compound & symmetry & functional & density [g/cm³] & energy above competing phases [meV/atom] & cohesive energy [eV/atom] \\
\hline
MgCdZnP$_{2}$ & P3m1, trigonal & r2SCAN+rVV10 & 4.46 & 28 & 2.77 \\
RuBe$_{3}$ & Pmma, orthorhombic & r²SCAN & 5.74 & 18 & 4.81 \\
ZnN$_{4}$H$_{8}$Cl$_{2}$ & C2/m, monoclinic & r2SCAN+rVV10 & 2.42 & 150 & 3.30 \\
BeAl2SiO6 & P42/nmc & r²SCAN & 3.66 & 21 & 6.42 \\